Calculated properties

When Pb<sub>2</sub>Ti<sub>2</sub>O<sub>5</sub> [Pmmm] is calculated with MACE-MPA-0 (machine-learned potential), the arithmetic mean of the Voigt and Reuss shear moduli is 54.82 GPa, the aggregate Young's modulus Y (VRH) is 144.0 GPa, the ν (Hill average) is 0.313, the aggregate compressional wave velocity V<sub>P</sub> is 5.085 km s⁻¹, the transverse acoustic velocity v<sub>T</sub> in polycrystalline form is 2.653 km s⁻¹ and the Debye temperature from elastic constants is 366.8 K.
We ran r2SCAN-L on FeHgO [C2/m] (spins alternating (010) planes) and found that its calculated VBM–CBM gap is 0.0 eV.
We ran GGA-PBEsol on Cu<sub>3</sub>IrIn<sub>8</sub> [Pm-3m] (at 3 GPa) and found that its calculated VBM–CBM gap is 0.0 eV.
When ordered NbTe<sub>1.75</sub>Se<sub>0.25</sub> [Cm] is calculated with r2SCAN+rVV10, the density of electronic states g(E) within roughly 0.4 eV on either side of the Fermi level is 0.685 states/eV per atom.
We ran rev-vdW-DF2 on Cu<sub>3</sub>BiO<sub>4</sub> [P6<sub>3</sub>/mmc] and found that its V/N is 13 A^3/atom.
We ran PET-MAD-S 1.6 (machine-learned potential) on CuAgAl2Te4 [Ama2] and found that its compression modulus is 47 GPa.
When TiW2AlC2 [P63/mmc] (+1.5% biaxial strain in the (0001) plane) is calculated with r2SCAN meta-GGA, the lattice parameter along the a axis is 3.027 Å, the lattice parameter c is 18.65 Å, the density ρ is 10.47 g/cm^3, the mean NN distance is 2.245 Å, the distance from titanium to the closest atom in its first coordination shell is 2.166 Å and the maximum distance from Ti to its first-shell neighbors is 2.166 Å.
We ran SevenNet-0 (machine-learned potential) on TiCoNiCu [Pmmm] and found that its minimum optical phonon frequency ω<sub>min</sub> at the Γ point (imaginary modes negative) is 134.3 cm⁻¹.
When double perovskite La<sub>2</sub>NiPtO<sub>6</sub> (spins alternating (001) planes) is calculated with BEEF-vdW (remark: doubtful: it includes the strain energy of another functional's geometry), the E − E(FM start) is 5.52 meV per Ni atom.
When AgSnBi [F-43m] is calculated with BLYP, the V/N is 31 A^3/atom.
We ran GGA-PBEsol on ZrNbZn<sub>6</sub> [Cmmm] (Cmmm order) and found that its V/N is 15 A^3/atom.
When MnFe6Pd [Pmm2] is calculated with r2SCAN meta-GGA, the density of electronic states g(E) within roughly 0.2 eV on either side of the Fermi level is 0.676 states/eV per atom, the near-E<sub>F</sub> spin polarization is -60.35 % and the max. atomic spin moment m<sub>s</sub> is 3.548 Bohr magnetons.